Computed values

## 3C-SiC (F-43m), Pd on Si's site, charge +2, no free-carrier scattering
HSE06 (partly with r²SCAN force constants) + T-matrix and Boltzmann transport results
remark: the same calculation in r2SCAN missed its lab check on dopants that give free carriers; the defect's scattering is probably a little low; may not be converged in the phonon mesh; from a small supercell, whose images affect the defect strongly
300 K lattice thermal conductivity at a defect density of 1E17 cm-3: 536 W/mK
phonon heat conductivity for 1 × 10¹⁸ defects per cubic centimetre at 300 K: 504 W/mK
lattice thermal conductivity (LTC) with 1 × 10^19 defects/cm^3 at T = 300 K: 401 W/mK
300 K lattice thermal conductivity at a defect density of 1E20 cm-3: 208 W/mK

## gaseous ZrCl(OH)3, name: chlorotrihydroxozirconium
B2GP-PLYP-D3(BJ)//ωB97X-D3(BJ) results
remark: not checked against measurements; the ion is at best metastable
negative-ion vertical detachment energy: 1.44 eV

## product complex of the gas-phase reaction Al(CH3)3 + Si(OH)3(Si(OH)3) → Al(Si(OH)3)(CH3)2 + Si(OH)3(CH3), singlet; second reactant: a molecular model of an oxygen vacancy, which is an Si-Si bond; surface modeled: silica
ωB97X-D3(BJ) results
ΔS with respect to the free reactants at 298 K and 1 bar: -198.3 J/(mol K)
additional inter-reactant Al–O bond distance: 1.96 Å
Al-O Mayer bond order (extra bond between the reactants): 0.53
Hirshfeld group charge Q of the atoms originating from the first reactant: -0.10 e

## amorphous HfO2 with 6.7 OH per nm², reaction Ru(tmm)(CO)3 → Ru(tmm)(CO)2* + CO (Ru(tmm)(CO)3 = tricarbonyl(trimethylenemethane)ruthenium) at a full inhibitor layer of (dimethylamino)trimethylsilane (bound by SiMe3(NMe2) + H* → SiC3H9* + C2H7N; 2.5 per nm²), 1.19 nm² cell
ωB97M-V//r²SCAN+rVV10 results
remark: not checked against measurements; a higher saddle may lie on the way; an unconfirmed saddle; one patch of a glass that a learned potential made
ΔE‡ relative to the separated reactants: 2.14 eV
activation energy from the adsorbed state: 2.96 eV
ΔETS = ETS(with inhibitor) − ETS(without inhibitor), best site on each surface: 1.44 eV

## initially clean Ir(111) after adsorption of 1.3 I atoms per nm², reaction HI(g) → I(surface) + 1/2 H2(g), surface unit cell of 0.76 nm²
r²SCAN+rVV10 results
remark: this method missed its lab check
coverage-averaged reaction energy, 0 → this coverage: -2.24 eV

## α-cristobalite SiO2(101) surface with 4.9 single silanol groups per nm², N atom (bonded to 2 C and Al; accepting an H bond from O; one of 2 alike) of intact adsorbed Al(NMe2)3, surface concentration Γ = 0.61 nm⁻²
HSE06 ΔSCF on r²SCAN+rVV10 geometries results
remark: not checked against measurements; at best metastable, as a reacted form is lower
binding-energy shift of the N 1s photoelectron peak relative to N attached to 2 C and one Al in gaseous tris(dimethylamino)alane: 0.14 eV

## an As dangling bond (backed by one As, one Ga and one In) with added OH near the interface of Al2O3 on As-terminated In0.5Ga0.5As(001), 0.9 Å into the In0.5Ga0.5As from interface 1, the upper As-terminated (001) face of In0.5Ga0.5As against Al2O3
r²SCAN results
remark: one site in one model; the carrier is trapped on other atoms nearby; the site was built around H, so may be tight; a lower structure may be missing; the passivant also bonds to other atoms; a nearby site is lower; a lower state of another sort isn't counted; not checked against measurements
binding energy (positive if bound) relative to a free OH radical, charge 0 before and after: 3.54 eV

## amorphous Si3N4 with 4.3 NH2 and 4.3 NH per nm², reaction NH2* + BuCCH → C6H9* + NH3 (BuCCH = 1-hexyne), 1.16 nm² cell, gas at 10 Pa
transition-state theory on ωB97M-V//r²SCAN+rVV10 results
remark: r2SCAN+rVV10 missed its lab check on sticking probabilities; its edge-sharing tetrahedra may be unusually reactive; one patch of a glass that a learned potential made; the slab has a lower form; with estimated vibrations
log10 of the net turnover frequency in s⁻¹ at 150 °C, neglecting competing reactions: -15.6
log10 of the net turnover frequency in s⁻¹ at 250 °C, neglecting competing reactions: -12.8
log10 of the net turnover frequency in s⁻¹ at 350 °C, neglecting competing reactions: -10.9
log10 of the net turnover frequency in s⁻¹ at 450 °C, neglecting competing reactions: -9.5

## an isolated pair of neutral H and Mg atoms, lowest electronic state found
scalar-relativistic r²SCAN results
energy of the next electron configuration found above the lowest at 0.6 Å separation: 0.93 eV

## amorphous Al2O3 with 7.2 OH/nm², reaction O-[C4H12NSi]* + Mo(NtBu)2(NMe2)2 → O-Mo(NtBu)2(NMe2)* + [C4H12NSi]NMe2 (Mo(NtBu)2(NMe2)2 = bis(tert-butylimido)bis(dimethylamido)molybdenum) at a full inhibitor layer of bis(dimethylamino)dimethylsilane (bound by SiMe2(NMe2)2 + H* → SiC4H12N* + C2H7N; 1.8 per nm²), 1.11 nm² surface unit cell
HSE06-D3(BJ)//r²SCAN+rVV10 results
remark: not checked against measurements; a higher saddle may lie on the way; an unconfirmed saddle; one patch of a glass that a learned potential made; the slab has a lower form
ΔE‡ relative to the separated reactants: 2.94 eV

## Ge(001)-(2×1):H, reaction Ge2H6(g) + H* → GeH3* + GeH4(g) (exchange with a surface group; the molecule's Ge atom gives one of its own H atoms to the leaving group, and takes the surface's) at a surface Ge atom, surface cell area 2.56 nm²
HSE06-D3(BJ)//r²SCAN+rVV10 results
remark: not checked against measurements
E_ads of the unreacted molecule (negative = bound): -0.57 eV
energy change on going from the separated reactants to the separated products: -0.39 eV
energy of reaction from isolated reactants to adsorbed products, before any product desorbs: -0.72 eV
product desorption energy: 0.33 eV

## dissociative electron attachment to gas-phase CCl3I yielding I⁻ and CCl3
r²SCAN-D4//ωB97X-D3(BJ) results
remark: not checked against measurements
Eth (thermochemical, 0 K): -1.59 eV

## splitting of adsorbed CH2NH2 into adsorbed CH2NH and one hydrogen adatom on the silicon-terminated (210) face of HfSi (axis lengths b < c < a)
r²SCAN+rVV10//rev-vdW-DF2 results
remark: not checked against measurements
reaction energy E_rxn, non-interacting separate adsorbates: -0.19 eV

## inward transport of atomic oxygen at the RuAl (100) facet terminated by aluminum, 1.4 O/nm², most stable surface site → most stable subsurface site within the top 2.15 Å
BEEF-vdW + harmonic transition-state theory on rescaled rev-vdW-DF2 geometries and vibrations results
remark: not checked against measurements
lg(k/s⁻¹) at 200 °C: -32.0
lg(k/s⁻¹) at 300 °C: -24.3
lg(k/s⁻¹) at 400 °C: -18.8

## diffusion of the pair of substitutional Cu and a vacancy on N sites along the Σ5 (310)[001] symmetric tilt grain boundary in rock-salt TiN
r²SCAN results
remark: not checked against measurements
migration barrier along [001]: 4.52 eV
migration barrier along [1-30]: 3.57 eV
lowest-direction migration energy relative to bulk: 0.66 eV
migration barrier in the easiest direction minus the bulk's, plus the segregation energy: -3.75 eV

## reaction 9/2 Mo3Si(s) + Mo(CO)6(g) → 1/2 Mo5Si3(s) + 6 Mo2C(s) + 3 SiO2(s)
rev-vdW-DF2 results
remark: this method missed its lab check, putting depositions too far uphill
ΔE_rxn (electronic): -16.12 eV
ΔG_rxn (200 °C, each gas at 1 bar): -14.36 eV
ΔG_rxn (300 °C, each gas at 1 bar): -13.98 eV
ΔG_rxn (400 °C, each gas at 1 bar): -13.60 eV

## SiO2 on biaxially strained Si0.75Ge0.25(110) (in-plane lattice constant of Si), Si dangling bond (backed by three Si, a centre of the Pb family) near the interface, 0.8 angstroms inside the Si0.75Ge0.25 from interface 2
HSE06 results
remark: one site in one model; this method failed its lab check on Si and SiC
Franck–Condon (vertical) charge transition level, 0 → -1, above the Si0.75Ge0.25 valence band edge: 1.14 eV
E(q = -1, geometry of q = 0) − E(q = -1, relaxed geometry): 0.29 eV
Franck–Condon (vertical) charge transition level, -1 → 0, above the Si0.75Ge0.25 valence band edge: 0.47 eV
E(q = 0, geometry of q = -1) − E(q = 0, relaxed geometry): 0.38 eV
configuration coordinate displacement ΔQ for the 0/-1 transition: 2.8 amu^½ Å

## three-coordinated Si defect (2 × Si, 1 × O neighbors) near the interface of Si(001) with a SiO2/HfO2 stack, SiO2 next to the Si, 0.5 Å into the Si from interface 4, the lower (001) face of Si against SiO2, total charge +1, reaction: Si-H + H in a bond of the channel → bare Si + H2
r²SCAN results
remark: one path at one site in one model; the same calculation in HSE06 missed its lab check
initial-state energy EIS referenced to an isolated neutral DB, H2(g) and a hole at the silicon valence band edge: -0.47 eV
energy of the activated complex (ref. neutral DB alone, H2(g) and one hole at the Si VB edge): 0.72 eV
relative energy of the final state (zero = isolated neutral dangling bond + H2 gas + hole at EV of Si): -0.15 eV

## amorphous 3:1:1 indium-gallium-zinc oxide, H atom (neighbours In at 1.91 Å (which has 5 O), In at 1.98 Å (5 O), In at 2.38 Å (5 O); nearest O at 2.73 and 2.79 Å) at an O vacancy holding one H (charge +1; as H on metal; the missing O was bonded to 3 In; nearest metals In at 2.0 Å, In at 2.1 Å, In at 2.2 Å, In at 3.2 Å and Ga at 3.6 Å)
r²SCAN results
remark: such values missed their lab check, which had only other elements; a learned potential made the glass
nuclear quadrupole coupling constant C_Q of ²H: 0.045 MHz
electric field gradient asymmetry parameter: 0.68

## zircon-type HfSiO4, (F(O)–V(Hf)) defect complex, global-minimum configuration found for each charge state
HSE06 results
remark: not checked against measurements
minimum principal component of the elastic dipole tensor, charge state -3, Fermi level at the valence band maximum (positive for expansion): 11.3 eV
middle of the three eigenvalues of the elastic dipole P, charge state q = -3, Fermi level pinned at the VBM, P > 0 for expansion: 13.6 eV
largest principal elastic dipole component, q = -3, Fermi level referenced to and set at the VBM (positive sign for lattice dilation): 22.8 eV

## acetylacetonate release Zn(C2H5)(acac)* → Zn(C2H5)* + acac* on rhodium (111), acac: acetylacetonate
RPBE//rev-vdW-DF2 results
remark: this method puts whole depositions too far uphill
reaction energy E_rxn, non-interacting separate adsorbates: -0.28 eV

## amorphous 2:1:1 indium-gallium-zinc oxide, In atom (bonded to 6 O; 3.57 Å from the defect) at interstitial H (charge -1; as H on metal; nearest metals Zn at 1.7 Å, Zn at 1.7 Å, In at 2.5 Å, Ga at 3.0 Å and Zn at 3.2 Å)
HSE06 on r²SCAN geometries results
remark: such values missed their lab check, which had only other elements; a learned potential made the glass; usually not the lowest form at this charge
¹¹⁵In quadrupole coupling C_Q (eQV_zz/h): 133 MHz

## antipolar orthorhombic (Pbca) Hf0.5Zr0.5O2 with Si on 6.25% of the cation sites, clamped to the polar phase's (001) plane at 0% biaxial strain, in its own lowest orientation, one quasi-random Hf15Zr15Si2O64 cell
r²SCAN results
remark: not checked against measurements; the monoclinic phase is strongly distorted
energy relative to the monoclinic film: 72.1 meV per formula unit

## a-InGaZnO4 model prepared by cooling at 3 K/ps, In atom (bonded to 6 O at 2.09 to 2.29 Å) (the higher in coupling of 2 such), defect-free quenched configuration #8
r²SCAN with semicore states results
remark: such values missed their lab check, which had only other elements; a learned potential made the glass
¹¹⁵In quadrupole coupling C_Q (eQV_zz/h): 138 MHz